DFT results

| compound | space group | functional | remark | net magnetic moment μ [Bohr magnetons per atom] |
|---|---|---|---|---|
| Ti6TaZn3Ga18 | P4mm | OFR2 | - | 0.00 |
| Rh2AuZn2 | Pmma | r2SCAN meta-GGA | - | 0.00 |
| LaAlN2 | Pna21 | r2SCAN meta-GGA | - | 0.00 |
| YRhAsO | P4/nmm | DFT (PBEsol) | - | 0.00 |
| zeta-V2O5 | C2/m | r²SCANh | - | 0.00 |
| InTa3S6 | P-62m | r2SCAN meta-GGA | - | 0.00 |
| CsMgTaO4 | I-4 | r2SCAN meta-GGA | - | 0.00 |
| Li2Co12Ni7 | P3m1 | r2SCAN meta-GGA | the magnetic order is undecided | 1.25 |
| Zr5CN4 | R-3m | r2SCAN meta-GGA | - | 0.00 |
| K16Hg5Te8 | P4/mmm | r²SCAN+rVV10 | - | 0.00 |
| Mg5Cd3Hf4O16 | C2 | r2SCAN meta-GGA | - | 0.00 |
| LiCu3N | Pm-3m | r2SCAN meta-GGA | - | 0.00 |